First-principles data

With hybrid DFT (HSE06), we obtain for the Cu1 Hf1 Mo1 Ti1 (110) surface (P4mm) (d$_{slab}$ = 4.6 Å) a calculated electronic band gap of 0.00 eV.
Calculations on Nb2CuSi2 (Immm) with HSE03 yield a calculated electronic band gap of 0.00 eV.
With HSE12s+SOC, we obtain for a (001) film of LaIr4Ge6 (about 9 Å thick (on the ordered crystal's own axes), with Pb for the outermost Ge) a calculated electronic band gap of 0.00 eV.
With optB88-vdW, we obtain for the Li1 Rh1 Sn1 Zr1 (110) surface (F$\bar{4}$3m) (d$_{slab}$ = 9.0 Å) a calculated electronic band gap of 0.00 eV.
With HSEsol, we obtain for a (001) film of MgLa3Al (about 11 Å thick ({110} on the underlying tetragonal axes)) a calculated electronic band gap of 0.00 eV.
With DFT (r2SCAN), we obtain for the Br1 Cs1 Hg1 I2 (010) surface (P2$_{1}$/m) (d$_{slab}$ = 13.4 Å) a calculated electronic band gap of 2.64 eV.
Calculations on Na4Ag2SbBi (Amm2) with hybrid DFT (HSE06) yield a calculated electronic band gap of 1.01 eV.
With HSE12s, we obtain for Ba1 C1 I1 N1 O1 (Pnma) a calculated electronic band gap of 5.64 eV.
With hybrid DFT (HSE06), we obtain for the Si2 Ti2 W1 (100) surface (P4/mbm) (d$_{slab}$ = 9.7 Å) a calculated electronic band gap of 0.00 eV.
With HSE12, we obtain for the O2 Sr1 (100) surface (Cmcm) (d$_{slab}$ = 12.9 Å) a calculated electronic band gap of 4.37 eV.
With hybrid DFT (HSE06), we obtain for the B1 C1 Cu1 Y1 (100) surface (P4/nmm) (d$_{slab}$ = 5.3 Å) a calculated electronic band gap of 0.00 eV.
With DFT (LDA), we obtain for the Ba2 Bi2 Zn1 (100) surface (Cmc2$_{1}$) (d$_{slab}$ = 9.7 Å) a calculated electronic band gap of 0.33 eV.
Calculations on Cd2 P4 Pb1 Sn1 (I$\bar{4}$) with MS1 yield a calculated electronic band gap of 0.19 eV.
With DFT (LDA), we obtain for the Bi1 Te4 Tl5 (110) surface (C2/m) (d$_{slab}$ = 8.8 Å) a calculated electronic band gap of 0.95 eV.
Calculations on Pd4Ag3 (I4/mmm) with rev-vdW-DF2 yield a calculated electronic band gap of 0.00 eV.
With DFT (PBEsol), we obtain for the Au1 Ti2 (001) surface (I4/mmm) (d$_{slab}$ = 5.6 Å) a calculated electronic band gap of 0.00 eV.